## CsRb5Au2Ge8 (space group Pmm2)
LDA results
energy of mixing ΔE_mix (reference states: Rb₃AuGe₄ and Cs₃AuGe₄, both in space group Pmmn): -0.609 meV/atom